Computed values

Gd3Ni7B2 (space group P63/mmc) by PBE+U => maximum spin magnetic moment on a single atom 6.940 μ_B
Hf3ZrO8 (space group P-42m), +2% uniaxial strain along [001] by DFT-PBEsol => V/N 11.1 A^3/atom
HfSn$_{2}$GeO$_{8}$ (space group Cmm2, No. 35) by DFT-r2SCAN => theoretical band gap E$_{g}$ 2.76 eV
PbGa9 (space group C2) by DFT-r2SCAN => electronic DOS g(E$_{F}$) 0.282 states/eV per atom
InGa3S4 (space group P3m1) by PBE+D3(BJ) => formation energy per atom -0.68 eV per atom
BiInSb$_{2}$Te$_{6}$, 2D sheet by DFT-PBEsol (remark: doubtful) => EA 4.64 eV
HfTiN (space group Cmmm, No. 65), (100) plane strained biaxially by -3%, remaining dimensions unchanged by optB88-vdW => theoretical band gap E$_{g}$ 0.00 eV
calcium difluoride (space group Pnnm, No. 58) by PBEsol0 => theoretical band gap E$_{g}$ 9.70 eV [measured: CaF2 (Fm-3m): band gap = 12.6 eV]
Mg4SSeTe2 (space group No. 111), under biaxial strain of +1% in the (001) plane by HSE06@PBE => theoretical lowest direct bandgap 2.666 eV
ordered Sn$_{0.3125}$Ge$_{0.0625}$Si$_{0.625}$ (space group P2, No. 3) by PET-MAD-S 1.6 (machine-learned potential) => bulk modulus B$_{0}$ 67 GPa
Mn$_{6}$AgZnN$_{2}$ (space group P4/mmm, No. 123), +2% uniaxial strain parallel to [110] by RPBE => electronic density of states near the Fermi level (within about 0.2 eV) 0.809 states/eV per atom, electron spin polarization in an energy window around E$_{F}$ -4.53 %, maximum spin magnetic moment on a single atom 3.035 μ_B
In3P2As (space group I-4m2), +1.6% biaxial strain in the (100) plane, other dimensions held by PET-OMat-S (machine-learned potential) => ΔE vs. the undeformed cell 5.550 meV per atom, mean in-plane stress (negative in compression) 1.951 GPa
β-H$_{2}$CdO$_{2}$, -1.5% uniaxial strain parallel to [0001] by r²SCAN+D3(BJ)-ATM => ΔE vs. the undeformed cell 0.358 meV per atom, uniaxial stress (tension positive) -0.792 GPa
Ca$_{6}$As$_{2}$Cl$_{3}$Br$_{3}$ (space group Pmmm, No. 47), under biaxial strain of -3% in the (001) plane by DFT-PBEsol => cell parameter a 5.551 angstrom, b lattice parameter 5.661 angstrom, lattice constant c 11.66 angstrom, mass per unit volume 3.338 g cm⁻³, mean nearest-neighbour distance 2.783 angstrom, shortest Br nearest-neighbour distance 2.776 angstrom
germanium carbide (space group Pm, No. 6), +1% uniaxial strain parallel to [100] by DFT-PBE => electronic density of states near the Fermi level (within about 0.4 eV) 0.241 states/eV per atom, ΔE vs. the undeformed cell 0.655 meV per atom, uniaxial stress (tension positive) 1.856 GPa
GeSi5 (space group P31m) by DFT-PBE => mass per unit volume 2.809 g cm⁻³, mean nearest-neighbour distance 2.375 angstrom, cell parameter a 6.731 angstrom, lattice constant c 6.420 angstrom, average distance from the Ge site to its 4 nearest neighbors 2.419 angstrom